Calculated properties

monolayer GeS (SnS type), at +1% biaxial strain, relaxed from a polar start by GGA-PBEsol (remark: not checked against measurements) => 2D stress in the armchair direction (tensile positive) 0.49 N/m, 2D stress σ along the zigzag direction (σ > 0 for tension) 0.78 N/m
an SnS-type monolayer of SnS, at +2% strain along the armchair axis with the other axis held, relaxed from a polar start by GGA-PBEsol (remark: not checked against measurements) => 2D stress in the armchair direction (tensile positive) 0.49 N/m, 2D stress σ along the zigzag direction (σ > 0 for tension) 0.39 N/m
monolayer SnSe (SnS type), at +2% strain along the zigzag axis with the other axis held, relaxed from a polar start by r2SCAN+rVV10 (remark: not checked against measurements) => 2D stress in the armchair direction (tensile positive) 0.37 N/m, 2D stress σ along the zigzag direction (σ > 0 for tension) 0.78 N/m